Calculated properties

* SbSe2 (C2/m): r2SCAN+rVV10 max. phonon frequency 261 cm-1, mean vibrational frequency 122 cm-1, first-moment Debye temperature 234 K, largest gap in the phonon spectrum 24 cm-1, zero-point energy 22.7 meV atom⁻¹, constant-volume specific heat capacity at 298 K 0.258 J g⁻¹ K⁻¹
* PtNi2Si4 (R-3m): r2SCAN Ni-projected ⟨ωph⟩ 233 cm-1, Pt-projected ⟨ωph⟩ 99 cm-1, Si-projected ⟨ωph⟩ 294 cm-1
* pyrite-type nickel disulfide: r2SCAN vibrational Helmholtz free energy at 50 K 46 meV atom⁻¹, vibrational Helmholtz free energy at 100 K 45 meV atom⁻¹, vibrational Helmholtz free energy at 200 K 33 meV atom⁻¹, vibrational Helmholtz free energy at 298 K 13 meV atom⁻¹, vibrational Helmholtz free energy at 600 K -91 meV atom⁻¹, vibrational Helmholtz free energy at 1000 K -286 meV atom⁻¹
* MgGa2S4 (R-3m), at 300 K: r2SCAN+rVV10 median mean free path of heat-carrying phonons 63 nm, thermal-conductivity-weighted median phonon group velocity 2.7 km/s, median lifetime of heat-carrying phonons 20 ps
* GaCo4CuS8 (F-43m), hole-type charge carriers: HSE06 + spin-orbit coupling peak τ-scaled power factor σS²/τ at room temperature under the constraint abs(S) ≥ 100 μV K⁻¹ 14 ×10¹⁰ W/(m K² s)
* HfVP3O12 (R3c): r2SCAN max. phonon frequency 1295 cm-1
* magnesium orthotitanate (P4_122), Ti 2p XPS peak, reference: titanium, in space group 194: r2SCAN electron binding energy with the valence band edge Ev taken as zero 455.24 eV, chemical shift of the core level 1.44 eV, core-level shift excluding final-state screening -0.77 eV, relaxation contribution to the binding energy shift 2.21 eV
* Al3AgAs2Se2 (P-4m2), for T = 300 K: r2SCAN κL along a 3.5 W/m-K, lattice contribution to the b-axis thermal conductivity 3.5 W/m-K, lattice part of the thermal conductivity along c 0.87 W/m-K
* NH4TiOF3 (Pma2): HSE06 optical permittivity ε_opt 2.96, optical refractive index 1.72, birefringence δ 0.394, normal-incidence reflectance below the band gap 0.070, electronic polarizability 8.32 Å³ per formula unit
* ZnBaSi (P6_3/mmc): r2SCAN electron–phonon coupling constant λ 0.22, share of the total EPC constant due to the three lowest-frequency phonon branches 19 %, critical temperature for superconductivity 0.00 K, anisotropic superconducting transition temperature 0.00 K, electronic heat capacity coefficient renormalised by electron-phonon coupling 1.8 mJ/(K² mol of formula units), DOS at EF summed over both spin channels 0.21 per eV per atom
* HgMgSe2 (Pmn2_1): HSE06 optical permittivity ε_opt 6.22, optical refractive index 2.49, birefringence δ 0.079, normal-incidence reflectance below the band gap 0.183, electronic polarizability 16.7 Å³ per formula unit
* PdNi6Ca3B2 (R-3m): r2SCAN plasma frequency along the a axis 2.1 eV, ħω_p,c 3.3 eV
* UFeBa3S6 (R-3c): r2SCAN+rVV10 minimum Fe–S interatomic distance 2.54 angstrom, minimum U–S interatomic distance 2.71 angstrom, minimum Ba–S interatomic distance 3.15 angstrom
* zinc fluoride (Pbcn): r2SCAN ε(0) 8.0
* gadolinium sesquichloride (C2/m), for T = 300 K: r2SCAN+rVV10 κL 3.5 W/m-K, lattice thermal conductivity κl in the absence of isotopic disorder 3.6 W/m-K, lattice thermal conductivity of a polycrystal with 100 nm grains 2.4 W/m-K, phonon thermal diffusivity 2.4 mm²/s, isochoric heat capacity per unit volume 1.49 MJ/(m³ K), specific-heat-weighted anharmonic phonon linewidth in percent of frequency 1.3
* Na2C3O2 (C2/c): r2SCAN theoretical Eg^dir 4.05 eV